At the PBE level, rhombohedral O$_3$SiZn in R32, rhombohedral shows a CBM effective mass of 0.32 m0.
At the PBEsol level, rhombohedral ordered ZnS$_{0.8}$Se$_{0.2}$ in R3m, rhombohedral shows a CBM effective mass of 0.15 m0.
At the PBEsol level, tetragonal Pb$_3$S$_7$Zr$_2$ in I4/mmm, tetragonal (remark: doubtful: the gap is so narrow that the bands may be inverted) shows a CBM effective mass of 0.28 m0.
According to PBE, hexagonal O$_3$SnSr in P6$_3$mc, hexagonal has a CBM effective mass of 0.38 m0.